Simulation summary

Q: What does transition-state theory on optB88-vdW//r²SCAN+rVV10 (no better than guessing on published processes) give for the initial uptake of (cyclopentadienyl)tris(dimethylamido)hafnium with no inhibitor on W(110), with half a layer of O in threefold hollows (2×1) versus amorphous SiO2 with 4.1 OH per nm² (precursor partial pressure 10 Pa) (remark: r2SCAN+rVV10 missed its lab check on sticking probabilities; first steps on ideal surfaces, not a film's selectivity; one patch of a glass that a learned potential made; the limits are for a further step that takes 1 s or no time; the slab has a lower form; this approach missed its lab check on selectivity; uptake on O-covered W may be too high)?
A: The lower limit of log10 of the uptake rate on O-covered W over that on SiO2 (250 °C) is -5.0, the lower limit of log10 of the uptake rate on O-covered W over that on SiO2 (350 °C) is -7.0, the upper limit of log10 of the uptake rate on O-covered W over that on SiO2 (250 °C) is 0.0 and the upper limit of log10 of the uptake rate on O-covered W over that on SiO2 (350 °C) is 0.0.